{"compound": "hydroxylated monoclinic ZrO2 (-111) surface with a bridging OH density of 4.5 nm⁻²", "system": "bis(ethylcyclopentadienyl)ruthenium adsorbed on a full inhibitor layer of (dimethylamino)trimethylsilane (bound by SiMe3(NMe2) + H* → SiC3H9* + C2H7N; 3.0 per nm²), 1.33 nm² cell", "method": "transition-state theory on r2SCAN+rVV10", "remark": "not checked against measurements; with estimated vibrations", "decadic logarithm of the molecular desorption rate constant in s⁻¹ at 150 °C": 12.5}
{"compound": "a-In–Ga–Zn–O with cation ratio In:Ga:Zn = 3:1:1", "system": "O atom (bonded to 4 In; 3.93 Å from the defect) at an O vacancy holding one H (charge +1; as H on metal; the missing O was bonded to 3 In; nearest metals In at 2.0 Å, In at 2.1 Å, In at 2.2 Å, In at 3.2 Å and Ga at 3.6 Å)", "method": "r2SCAN", "remark": "such values missed their lab check; a learned potential made the glass", "nuclear quadrupole coupling constant C_Q of ¹⁷O [MHz]": 2.64, "asymmetry parameter η of the electric field gradient tensor": 0.24}